At the r2SCAN+rVV10 level, chromium dioxide (CrO₂) in I4/m shows a highest plasma frequency ω_p in any direction of 1.53 eV and an ω_p,max/ω_p,mid of 1.4.